Computed values

Formula  System  Theory  Remark  On-site force constant of N (softest direction) [eV/Å²]  On-site force constant of N (intermediate direction) [eV/Å²]  On-site force constant of N (stiffest direction) [eV/Å²]
diamond cubic Si  N_Si center, neutral, 1 unpaired electron, N relaxed off the site  HSE06  from a small supercell, whose images affect the defect strongly  5.4  19.6  19.6